First-principles data

HCl-modified hydroxylated m-HfO2(-111) (2.3 terminal + 2.3 bridging OH/nm², plus 0.8 HCl/nm²), recoil ejection of HfCl from the surface, kick along the outward normal to the group HfCl as a whole, which has 6 Hf-O bonds to the surface and whose Hf lies 2.41 Å below the highest atom, 1.31 nm² cell at 0 K by RPBE on r2SCAN geometries (remark: not checked against measurements) → single-point removal energy of neutral HfCl with no geometry optimization 18.76 eV